{"compound": "Ag₆Cu₆Sn₃Sb", "space_group": "Pmm2", "system": "-3% (001) biaxial strain", "method": "GGA-PBEsol", "remark": "doubtful", "N(E) within ~0.4 eV of EF [states/eV per atom]": 0.256, "elastic strain energy [meV per atom]": 8.376}
{"compound": "Bi₂Sb₂S₃Se₃", "space_group": "R3m", "system": "[11̄00] axis strained uniaxially by +1.5%", "method": "PBE+D3(BJ)", "remark": "doubtful: the gap is so narrow that the bands may be inverted", "direction-averaged hole mass mh (harmonic mean) [m_e]": 0.377}
{"compound": "Cs₂AuGaCl₆", "space_group": "Fm3̄m", "method": "HSE03", "theoretical band gap [eV]": 0.25}
{"compound": "Hf₃SSe₅", "space_group": "R3", "system": "(0001)-plane biaxial strain: +1%, cell clamped out of plane", "method": "r2SCAN+D3(BJ)", "elastic strain energy [meV per atom]": 2.217, "mean biaxial stress (tension positive) [GPa]": 1.508}